| Formula | Symmetry | System | Functional | Quadrupolar coupling constant CQ of ¹¹⁵In [MHz] | Voronoi spin population of the atom [electrons] |
|---|---|---|---|---|---|
| bixbyite In2O3 | Ia-3 | Co on In's site, charge +1, spin 1/2, on the In site with 6 O at a mean 2.18 Å, about S6 symmetry, nucleus: In with 6 O at 2.14 to 2.23 Å, 6.35 Å from the atom with the most spin, mean of 6 alike | r2SCAN on HSE06 geometries | -98.7 | 0.000 |
| monoclinic indium gallium zinc oxide | P2/m, monoclinic | W–vacancy complex (WIn–VIn), Ga and Zn ordered in rows, charge +1, spin 1/2, on the In site with 6 O at a mean 2.19 Å and the In site with 6 O at a mean 2.19 Å, about C1 symmetry, nucleus: In with 6 O at 2.09 to 2.28 Å, 2.23 Å from the atom with the most spin | DD-PBE0 on HSE06 geometries | 162 | -0.005 |